Computed values

Calculations on interstitial hydrogen near the interface between amorphous Al2O3 and bixbyite In2O3(001) (4.9 Å into the amorphous Al2O3 from interface 2, bonded to 1 O at charge +1, bonded to 2 Al at charge -1) with HSE06 (remark: one site in one model; one charge is only metastable; its depth differs with its charge; this method missed its lab check; includes rebonding) yield a mass-weighted structural difference between the equilibrium geometries in charge states +1 and -1 of 12.8 amu^½ Å.
With r2SCAN + T-matrix and Boltzmann transport, we obtain for an antimony dopant on a zinc site in ZnInGaO4 (R3m) (ordered model, charge +2, 1 unpaired electron, no free-carrier scattering, 1e20 defects/cm³) (remark: this method missed its lab check on dopants that give free carriers; leaves out scattering by the defect's spin or reorientation; the real, disordered material conducts heat much less well) an average phonon-defect scattering rate at 0.5 THz due to the mass difference only of 0.0041 ns⁻¹, an average phonon-defect scattering rate at 1 THz due to the mass difference only of 0.080 ns⁻¹, an average phonon-defect scattering rate at 1.5 THz due to the mass difference only of 0.60 ns⁻¹, an average phonon-defect scattering rate at 2 THz due to the mass difference only of 3.5 ns⁻¹, an average phonon-defect scattering rate at 3 THz due to the mass difference only of 29 ns⁻¹ and an average phonon-defect scattering rate at 4 THz due to the mass difference only of 37 ns⁻¹.
Calculations on Hf-doped wurtzite Al0.75Sc0.25N with Hf on 6.25% of cation sites and charge-compensating vacancies on 2.08% of cation sites ((0001) film at -1% biaxial strain, one quasi-random Al32Sc12Hf3N48 cell, uniform polarization reversal through the layered hexagonal structure) with r²SCAN (remark: not checked against measurements) yield an energy barrier for polarization reversal of 264.7 meV per formula unit, an energy of the switched state relative to the initial state, with the dopant sites unchanged of 9.1 meV per formula unit and a P_s along c (ΔP/2) of 109.2 μC/cm2.
With HSE06, we obtain for a complex of a calcium dopant on a gallium site and a silicon dopant on a gallium site in α-GaN (charge +1, spin 1/2, about C1 symmetry, nucleus: Ga with 4 N at 1.92 to 1.96 Å, 1.96 Å from the atom with the most spin) (remark: the isotropic part lacks core polarization) a principal value of A(⁶⁹Ga) closest to zero of -95.5 MHz, a gallium-69 hyperfine parameter along the principal axis of second-strongest coupling of -98.9 MHz and a largest-magnitude principal value of the ⁶⁹Ga hyperfine tensor of -101 MHz.
Calculations on the elementary step AlH2* + NiCl2* → AlH2Cl* + NiCl* on Al-terminated NiAl(100) with harmonic transition-state theory on r2SCAN+rVV10//rev-vdW-DF2 (remark: the same calculation in rev-vdW-DF2 missed its lab check on barriers; a lower minimum than the products' lies just after the saddle) yield a lg(k_rev/s⁻¹) at 300 °C, site-normalised, unit coverages of 10.0.
With r²SCAN, we obtain for Zn2SnO4 (P4122) doped with 1.5×10^21 cm^-3 Ta on Sn sites (12.5% substitution) (periodic array of neutral dopants, at the undoped r2SCAN lattice, no spin-orbit coupling) (remark: not checked against measurements) an E_F − E_C (undoped host with the same number of electrons in jellium) of 1.388 eV.
With harmonic transition-state theory on RPBE//rev-vdW-DF2, we obtain for the reaction Mo((CH3)3CN)2(N(CH3)2)2* → Mo((CH3)3CN)2(N(CH3)2)* + N(CH3)2* on Si-terminated tetragonal MoSi2(112) precovered with 1.8 (CH3)3CN per nm² (1.65 nm² cell) (remark: the surface itself rearranges; the barrier may be far too high, as the path may not begin at the reactant's lowest pose; the layer rearranges into a higher form than its reference, and a lower one may exist; may be too fast, as any rise to the separated fragments isn't counted; the reactant is unbound in this method, so this means little) a log10 of the forward rate coefficient in s⁻¹ at 200 °C of 2.7, a log10 of the forward rate coefficient in s⁻¹ at 300 °C of 4.5 and a log10 of the forward rate coefficient in s⁻¹ at 400 °C of 5.8.
Calculations on an O atom (bonded to 1 In and 3 Zn; 3.38 Å from the defect) at an O vacancy (charge +2; the missing O was bonded to 1 In and 2 Zn; nearest metals In at 2.2 Å, Zn at 2.7 Å, Zn at 2.8 Å, Zn at 2.8 Å and Zn at 3.0 Å) in amorphous In-Ga-Zn-O (In:Ga:Zn = 5:1:6) with LAK on r2SCAN geometries (remark: such values missed their lab check; a learned potential made the glass; includes a lasting rearrangement of the glass) yield a C_Q (e²qQ/h) of ¹⁷O of 1.89 MHz.
With LAK on r2SCAN geometries, we obtain for heavily vanadium-doped germanium (Fd-3m, 3.12% of sites substituted, 1.4×10²¹ cm⁻³) (periodic array of neutral dopants, at the undoped r2SCAN lattice, no spin-orbit coupling, conduction band edge taken at L) (remark: not checked against measurements) a Bloch spectral weight of the unfolded band at the Fermi level E_F of 68 %, a V-projected weight of the band at E_F of 19 % and a contribution of the replaced host atom to the band at the Fermi surface before doping of 3.1 %.
With r2SCAN+rVV10, we obtain for the reaction 1/2 Br2(g) → Br(surface) on Br-covered GaAs(110) at a coverage of 5.9 Br atoms/nm², starting from the clean surface (1.35 nm² cell) (remark: this method missed its lab check on metals; a rebuilt layer, which a real surface needn't reach) a coverage-averaged reaction energy, 0 → this coverage of -1.73 eV and a mean energy change of the reaction on going from 4.4 nm⁻² to this coverage of -1.86 eV.
Calculations on the O atom (of those within 4 Å) whose 1s level changes most at an O vacancy (charge 0) in amorphous Ga2O3 with r2SCAN with half a core hole (remark: such values missed their lab check; a learned potential made the glass; some sites include a lasting rearrangement of the glass) yield a mean of 33 site-resolved O K-edge NEXAFS onsets (threshold of 0.25 Mb, spectra broadened by 1 eV and calibrated to the experimental peak of ZnO) of 532.59 eV, a minimum O K-edge absorption onset over 33 sites (cross-section threshold 0.25 Mb, 1 eV broadening, calibrated to the measured ZnO peak) of 531.80 eV, a 33-site maximum of the O K-shell photoabsorption threshold E_th (0.25 Mb crossing, 1 eV smearing, calibrated to the experimental ZnO peak position) of 533.69 eV, a 1σ spread in the O K-edge onset energy across 33 sites of 0.47 eV and a photon energy at which the O K-edge absorption cross-section rises to 0.25 Mb (mean of the 28 sites where the absorber is bonded to 3 Ga, 1 eV broadening, calibrated on the experimental ZnO peak) of 532.66 eV.
With ωB97M-V/SMD//B3LYP-D4, we obtain for the aqueous reaction H2O2 + H16GeOSi9 (SMILES [OH][Ge]12[SiH2][SiH]3[SiH2][SiH]([SiH2][SiH]([SiH2]3)[SiH2]1)[SiH2]2) → H2O + H16GeO2Si9 (SMILES [OH][Ge]12[O][SiH2][SiH]3[SiH2][SiH]([SiH2][SiH]([SiH2]3)[SiH2]1)[SiH2]2) (undissociated molecules at 1 mol/L in pure water, no explicit solvent) (remark: checked against only a few measurements) a ΔG at 25 °C of -422.3 kJ mol⁻¹ and a reaction electronic energy of -437.0 kJ mol⁻¹.
With r2SCAN+rVV10 on rev-vdW-DF2 geometries, we obtain for an ordered monolayer of the alkene C14H28 (Si-H* + R-CH=CH2 → Si-CH2CH2R*, R = dodecyl) on Si(110), with one H on each top Si atom (remark: not checked against measurements; a small difference, which magnifies errors) a grafting energy per additional molecule between grafting densities of 3.19 and 4.79 nm⁻² (negative = favourable) of -2.4 eV.
With r2SCAN+rVV10, we obtain for the reaction Si-O + H2 → Si-H + H-O of one molecule with one Si-O bond in a-ZrSiO4 (lowest found in a search over such bonds) (remark: this method missed its lab check on reaction energies; a learned potential made the glass; the search is unsure in glasses with a metal) a reaction energy relative to the gas-phase molecule and the pristine glass (negative = exothermic) of 0.48 eV.
Calculations on a complex of a hafnium monovacancy and an oxygen monovacancy in monoclinic HfO2 (on the O site with 3 Hf neighbours at a mean 2.08 Å, net spin 1 μB at charge -1 and 0 μB at charge -2) with r²SCAN (remark: one charge is never the lowest (negative U); from an extrapolated curve; such values missed their lab check) yield a relaxation energy in charge state -1, from the equilibrium geometry of charge state -2 of 1.06 eV and a Huang–Rhys factor in charge state -1, starting from the geometry of charge state -2 of 33.
Calculations on an Al vacancy near the interface of a SiO2 layer on the polar faces of Al0.25Ga0.75N (3.9 Å into the Al0.25Ga0.75N from interface 2, the N face, (000-1), of Al0.25Ga0.75N against SiO2, at a site bonded to 4 N) with TASK (remark: one site in one model; the defect moves or rebonds away from this site; not converged with the cell's size; the same calculation in HSE06 missed its lab check) yield a U_eff (q = +3) of 1.27 eV.
With HSE06 on r2SCAN geometries, we obtain for a Ga atom (bonded to 4 O; 3.69 Å from the defect) at interstitial H (charge +1; as a hydroxyl; nearest metals Ga at 2.4 Å, Zn at 2.5 Å, Zn at 2.5 Å, Ga at 2.6 Å and Ga at 2.8 Å) in non-crystalline Ga-Zn oxide of metal composition Ga:Zn = 5:1 (remark: such values missed their lab check; a learned potential made the glass; the sign means little, as η is near 1) a ⁷¹Ga quadrupole coupling C_Q (eQV_zz/h) of 13.1 MHz.
With HSE06, we obtain for a selenium dopant on an oxygen site in monoclinic ZrO2 (P21/c) (on the O site with 3 Zr neighbours at a mean 2.09 Å, net spin 0 μB at charge +4 and 1 μB at charge +3, in a metastable form at charge +4) (remark: it has rearranged away from the named sites; one charge is never the lowest (negative U); the host also self-traps holes; such barriers missed their lab check, and real ones can be far lower) a classical hole-capture energy barrier from the crossing of the configuration-coordinate curves, initial charge +3 of 0.00 eV and a ΔE_b for h⁺ capture (Marcus), initial charge state +3 of 0.02 eV.
Calculations on a bilayer of GaSe-type GaInS2 (S-In-Ga-S from the bottom) on SnS2 sliding from AbC AbbA to AbC BccB stacking (sites lettered from the bottom, anions in capitals, strained to a common lattice) with r2SCAN+rVV10 (remark: not checked against measurements) yield an interlayer binding energy (in AbC BccB stacking) of 15.37 meV/Å², a per-cell sliding energy barrier out of AbC BccB stacking of 16.42 meV per unit cell, a sliding barrier per area (out of AbC BccB stacking) of 1.399 meV/Å² and a ΔE_slide out of AbC AbbA stacking of 13.29 meV per unit cell.
Calculations on the reaction Ir(CH2CHCHCH2)(Cp)* → Ir(cyclo[CCHCHCHCH])(CH2CHCHCH2)* + H* on Ir(111) precovered with 7.4 O per nm² (1.61 nm² cell) with optB88-vdW//rev-vdW-DF2 (remark: the same calculation in rev-vdW-DF2 missed its lab check on clean surfaces' barriers; any barrier to entering the layer is left out) yield a transition-state level on the energy profile, with the gas-phase reactant as zero of -0.78 eV.
Calculations on Ag_i at the 30° Shockley partial in Ge (Fd-3m) (Burgers vector 1/6⟨112⟩, line along ⟨110⟩, glide plane (111), core structure: glide set, with its core atoms paired along the line, one defect per 16.1 Å of line) with HSE06 on r2SCAN geometries (remark: not checked against measurements; an electronic state is unsure) yield a most stable charge state at the dislocation core with the Fermi level at mid-gap of 1 e and a stable q (bulk site, E_F − E_V = E_g/2) of 1 e.
Calculations on an In atom (neighbours O at 2.08, 2.10, 2.21, 2.22, 2.30 and 2.33 Å; nearest metal Zn at 2.97 Å; 2.53 Å from the defect) at an O vacancy (charge +2; the missing O was bonded to 3 In and 1 Zn; nearest metals In at 2.0 Å, Zn at 2.4 Å, In at 2.5 Å, In at 2.6 Å and Zn at 3.2 Å) in non-crystalline In-Zn oxide of metal composition In:Zn = 2:1 with LAK ΔSCF on r2SCAN geometries (remark: not checked against measurements; a learned potential made the glass; without the cell's charged background, about 0.2 eV higher per unit of positive charge) yield an In 3d binding energy relative to the average for indium in the defect-free film of 0.26 eV.
Calculations on an O vacancy holding one H in amorphous In-Si oxide (In:Si = 5:1) (11 sampled sites that can trap electrons, Fermi level at the conduction band minimum) with HSE06 (remark: a learned potential made the glass; not checked against measurements) yield a site fraction with stable q = +1 of 100 %.
With HISS, we obtain for the phosphorus self-interstitial in zinc-blende InP (net spin 0 μB at charge +1 and 1 μB at charge 0) (remark: a lower electronic state was found; one vibration describes it poorly; such values missed their lab check) a Huang–Rhys factor in charge state +1, starting from the geometry of charge state 0 of 57, an effective mode energy in charge state +1, one-dimensional +1/0 configuration coordinate of 15 meV and an effective mode energy in charge state 0, one-dimensional +1/0 configuration coordinate of 13 meV.
Calculations on an O atom (bonded to 1 In and 2 Ga; 2.84 Å from the defect) at an O vacancy holding two H (charge 0; as two H on metals; the missing O was bonded to 2 Ga; nearest metals Ga at 1.7 Å, Ga at 1.9 Å, Ga at 2.6 Å, In at 3.4 Å and In at 3.5 Å) in non-crystalline In-Ga oxide of metal composition In:Ga = 1:2 with LAK on r2SCAN geometries (remark: such values missed their lab check; a learned potential made the glass; includes a lasting rearrangement of the glass) yield a C_Q (e²qQ/h) of ¹⁷O of 4.98 MHz.
With r²SCAN, we obtain for a Ga atom (bonded to 4 O; 3.78 Å from the defect) at an O vacancy (charge +2; the missing O was bonded to 1 In and 2 Ga; nearest metals Ga at 2.3 Å, Ga at 2.4 Å, In at 2.6 Å, Zn at 2.8 Å and Ga at 3.1 Å) in amorphous In-Ga-Zn-O (In:Ga:Zn = 2:3:1) (remark: such values missed their lab check; a learned potential made the glass; includes a lasting rearrangement of the glass; the sign means little, as η is near 1) a ⁷¹Ga quadrupole coupling C_Q (eQV_zz/h) of 18.1 MHz and an EFG asymmetry parameter η of 0.91.
Calculations on the reaction Rh(CH2CHCHCH2)(Cp)* → Rh(cyclo[CCHCHCHCH])(CH2CHCHCH2)* + H* on Rh(211) precovered with 7.3 CO per nm² (1.78 nm² cell) with r2SCAN+rVV10//rev-vdW-DF2 (remark: the same calculation in rev-vdW-DF2 missed its lab check on clean surfaces' barriers; the slab's lower magnetic state isn't used; it binds differently on the clean surface) yield an E_TS(covered) − E_TS(clean), both relative to the gas phase of 1.57 eV.
Calculations on an ordered monolayer of the thiol C6H5F9S (R-SH → RS* + ½ H2, R = 1H,1H,2H,2H-perfluorohexyl) on pristine (110) face of RuAl (3.19 molecules per nm², 2 per cell) with BEEF-vdW on rev-vdW-DF2 geometries (remark: not checked against measurements; r2SCAN+rVV10's magnetism here may be an artefact) yield a per-molecule reaction energy ΔE_r (from the uncoated surface and gaseous reactant, ΔE_r < 0 favorable) of -2.34 eV and a work function of the unfunctionalized surface of 4.91 eV.
With HSE06, we obtain for the hydrogen interstitial (H_i) in the vicinity of the SiO2–4H-SiC(11-20) interface (4.3 Å into the amorphous SiO2 from interface 1, bonded to 1 O at charge +1, bonded to 1 Si at charge -1) (remark: one site in one model; shallow levels aren't counted) an equilibrium defect charge at E_F − E_V = 0, referenced to the 4H-SiC valence band of 1 e and a stable charge q for a Fermi energy at the 4H-SiC conduction-band edge of -1 e.
Calculations on a WSe2 multilayer of 5 layers stacked AbA CaC AbA BcB CbC (sites lettered from the bottom, anions in capitals) with optB86b-vdW (remark: not checked against measurements; sensitive to the choice of valence shells) yield a layer-layer binding energy per vdW interface of 24.98 meV Å⁻².
Calculations on iridium diffusion by exchange with a vacancy in Ti5Si3 (P63/mcm) (on Ti's site, paired with a vacancy of Ti) with r²SCAN (remark: this method missed its lab check) yield an activation energy of diffusion at a fixed vacancy concentration of 2.71 eV.
Calculations on gadolinium- and titanium-doped Pca2_1 Hf0.5Zr0.5O2 with the two dopants on 6.25% and 3.12% of the cation sites respectively and 1.56% of the O sites vacant for charge compensation (stress-free, one quasi-random Zr15Hf14Gd2TiO63 cell) with GGA-PBEsol yield a direction-averaged clamped-strain static permittivity of 26.2, a static dielectric tensor component ε_11 at fixed strain, with 1 along the long axis a of 21.9, a κ along b (static, fixed strain) of 27.3 and a κ along the polar axis c (static, fixed strain) of 29.3.